Calculated properties

- the third transition state in the aqueous cleavage of the Si-Si bond of Si(SiH3)(PH2)(OH)-SiH3 (a cluster model of silicon with phosphorus) by F⁻, 3 further explicit waters, etchant at 1 mol/L, associative path; at this point: H transfer: ωB97M-V/SMD//B3LYP-D4 IAO partial charge of the central Si 1.24 e, IAO partial charge of the leaving silicon atom -0.06 e
- fcc-Rh(111)/Si/fcc-Rh(111) with an interfacial Si areal density of 7.1 nm⁻², stacking from bottom to top, close-packed rows parallel, leads aligned: LAK + Landauer transport (remark: the same calculation in r2SCAN missed its lab check on sharp joins of pure metals; an idealized interface) specific resistance 0.496 fΩ m², ⟨R⟩, average electron reflection probability 52.4 %, conductance per area from the Landauer formula 1.056 ×10¹⁵ S/m²
- one Mo atom on free-standing pristine monolayer WSe2 in the 1H phase, under 2% biaxial tension: r2SCAN+rVV10 (remark: not checked against measurements; the top is a crossing of two electronic states; a trap on the path costs more to leave; assumes that the spin changes freely) activation energy for penetration of the sheet from the site where it lands 0.80 eV
- Ti_W–H_ad defect pair in a free-standing trigonal-prismatic (2H) WS2 monolayer: rev-vdW-DF2 favoured charge state q for EF in the middle of the gap -1 e
- the product complex of the gas-phase ligand exchange TaF5 + Zn(C2H5)2 → Ta(C2H5)F4 + Zn(C2H5)F, singlet: ωB97X-D3(BJ) Ta–F distance (bond broken in the reaction) 2.06 Å, Mayer bond order of the reaction's scissile Ta–F bond 0.57, Zn–C distance (bond broken in the reaction) 4.28 Å, Mayer bond order of the reaction's scissile Zn–C bond 0.00, Ta–C distance (bond formed in the reaction) 2.14 Å, Ta-C MBO (bond formed on reaction) 1.09
- surface reaction C6H6(ads) → cyclo[CCHCHCHCHCH](ads) + H(ads) on Ru(0001): RPBE//rev-vdW-DF2 (remark: not checked against measurements) energy of reaction with all species adsorbed separately 0.34 eV
- isolated system of one neutral germanium atom and one neutral tin atom, lowest electronic state found, relative to the separated-atom limit: scalar-relativistic r2SCAN (remark: not checked against measurements) V(r = 0.7 Å) 764.4 eV, V(r = 0.8 Å) 469.1 eV, V(r = 0.9 Å) 285.9 eV, V(r = 1 Å) 174.3 eV, V(r = 1.1 Å) 107.8 eV, V(r = 1.2 Å) 67.76 eV
- wurtzite Al0.83Sc0.17N with La on 16.7% of the cation sites, stress-free, one quasi-random Al32Sc8La8N48 cell, uniform polarization reversal through the layered hexagonal structure: HSE06 on r2SCAN+rVV10 geometries calculated band gap (at the transition state) 2.4 eV
- (110) face of silicon in which every outermost atom carries one hydrogen atom, reaction Si-H* + SiHCl3 → Si-SiCl3* + H2, 1.25 nm² supercell: ωB97M-V//r2SCAN+rVV10 (remark: r2SCAN+rVV10 missed its lab check on barriers) ETS − EIS, with the adsorbed state as initial state (IS) 2.88 eV, transition-state energy relative to the separated reactants 2.53 eV
- the gas-phase ion-pair formation e⁻ + TiF2Cl2 → TiFCl2⁺ + F⁻ + e⁻: r2SCAN-D4//ωB97X-D3(BJ) (remark: not checked against measurements) reaction threshold energy from thermochemistry at 0 K 11.34 eV
- gaseous MoO(NMe2), name: (dimethylamido)oxomolybdenum: PBE0-D3(BJ)//ωB97X-D3(BJ) (remark: not checked against measurements) ionisation energy (vertical) 7.28 eV, adiabatic ionisation energy 7.19 eV, E(neutral) − E(anion) with both at the neutral equilibrium geometry 0.55 eV, adiabatic electron affinity EA_ad 0.62 eV, vertical photodetachment energy of the anion 0.63 eV
- Pca2₁ Hf0.5Zr0.5O2 with 3.12% Si on the cation sites, stress-free, one Zr16Hf15SiO64 SQS, monodomain, 1 = long axis, 3 = polarization direction with fluorite as the nonpolar reference: r²SCAN (remark: not checked against measurements) elastic modulus C11 365 GPa, elastic modulus C22 387 GPa, elastic modulus C33 377 GPa, elastic modulus C23 131 GPa, elastic modulus C13 107 GPa, elastic modulus C12 140 GPa
- SiH4 on an isolated monolayer of MoS2, non-dissociative adsorption, θ = 0.72 nm⁻²: HSE06-D3//r2SCAN+rVV10 (remark: not checked against measurements) adsorbate binding energy Eb (more negative = stronger binding) -0.31 eV
- IrAl (Pm-3m), free-standing 3.14 nm thick (100) film, 21 atomic layers, both faces Al-terminated, 300 K, current along [010]: r²SCAN (remark: not checked against measurements; magnetic here, unlike the bulk, perhaps spuriously) ballistic-limit G/W (chemical potential shift Δμ = -0.2 eV) 11.3 G₀/nm, ballistic-limit G/W (chemical potential shift Δμ = -0.1 eV) 12.0 G₀/nm, ballistic-limit G/W (chemical potential shift Δμ = +0.1 eV) 15.6 G₀/nm, ballistic-limit G/W (chemical potential shift Δμ = +0.2 eV) 18.8 G₀/nm
- Si2N2O (disilicon dinitride oxide) (Cmc21, No. 36), (N_{O} + V_{O}) complex, charge 0, spin 1/2, about Cs symmetry, nucleus: N with 3 Si at 1.72 to 1.73 Å, 2.74 Å from the atom with the most spin, mean of 2 alike: DD-PBE0 on HSE06 geometries ¹⁴N isotropic hyperfine coupling constant 1.71 MHz, ¹⁴N anisotropic hyperfine constant b (A∥ = a + 2b) 1.68 MHz, ¹⁴N quadrupole coupling constant e²qQ/h -2.10 MHz, atomic spin population (Voronoi partitioning) 0.026 electrons
- 3C-SiC (F-43m) with Bi on 0.926% of the C sites (4.5×10²⁰ cm⁻³), periodic array of neutral dopants, at the undoped r2SCAN lattice, no spin-orbit coupling: LAK on r2SCAN geometries (remark: the same calculation in HSE06 missed its lab check) optical mass for the same number of electrons added to the frozen bands of the undoped host 0.337 m₀, bare plasma frequency ωp of the pristine host under rigid-band n-type doping to the same carrier density 1.35 eV